{"compound": "Cu2AlS3", "space_group": "Cc", "method": "DFT-r2SCAN", "shear modulus [GPa]": 30, "Young's modulus E [GPa]": 81}
{"compound": "Ca3LaTe4", "space_group": "Pm-3m", "method": "DFT-r2SCAN", "shear modulus [GPa]": 27, "Young's modulus E [GPa]": 67}
{"compound": "CdNpO4", "space_group": "Cmmm", "method": "DFT-r2SCAN", "shear modulus [GPa]": 41, "Young's modulus E [GPa]": 111}
{"compound": "Ti5Se4", "space_group": "I4/m", "method": "DFT-r2SCAN", "shear modulus [GPa]": 41, "Young's modulus E [GPa]": 100}
{"compound": "TbAgOS", "space_group": "P4/nmm", "method": "DFT-r2SCAN", "shear modulus [GPa]": 38, "Young's modulus E [GPa]": 101}
{"compound": "Sc3NbPd12", "space_group": "P4/mmm", "method": "DFT-r2SCAN", "shear modulus [GPa]": 80, "Young's modulus E [GPa]": 207}
{"compound": "WRh5", "space_group": "Cmcm", "method": "DFT-r2SCAN", "shear modulus [GPa]": 129, "Young's modulus E [GPa]": 339}
{"compound": "Cu2Al2TeS3", "space_group": "C2", "method": "DFT-r2SCAN", "shear modulus [GPa]": 35, "Young's modulus E [GPa]": 91}
{"compound": "TbCu2In", "space_group": "Fm-3m", "method": "DFT-PBEsol", "shear modulus [GPa]": 45, "Young's modulus E [GPa]": 117}
{"compound": "CuTaO3F", "space_group": "P-1", "method": "r2SCAN+U", "shear modulus [GPa]": 46, "Young's modulus E [GPa]": 120}
{"compound": "AlGeTe", "space_group": "R-3m", "method": "r2SCAN+D4", "shear modulus [GPa]": 20, "Young's modulus E [GPa]": 48}
{"compound": "Mg4In5Ga", "space_group": "P-1", "method": "DFT-r2SCAN", "shear modulus [GPa]": 16, "Young's modulus E [GPa]": 43}